DFT results

PBEsol at r2SCAN's lattice predicts that the Hᵢ–La_Al center in α-Al₂O₃ (No. 167) (C1-symmetric defect with net charge -1) has an average distance between the defect H and its 2 neighbouring Al atoms in a supercell of 80 lattice sites sampled at a single k-point of 1.728 angstrom.
RPBE at r2SCAN's lattice gives the Hᵢ–V_O center in rhombohedral AlLaO₃ (No. 167) (C2-symmetric defect with net charge +1) (remark: the H fills the vacancy) an average distance between the defect H and its 2 neighbouring Al atoms in a supercell of 80 lattice sites sampled at a single k-point of 1.987 angstrom.
RPBE at r2SCAN's lattice gives Hᵢ in zinc-blende AlAs (No. 216) (charge state -1, C_2v symmetry) (remark: the cell may be too small) an average distance between the defect H and its 2 neighbouring Al atoms in a supercell of 64 lattice sites sampled at a single k-point of 1.879 angstrom.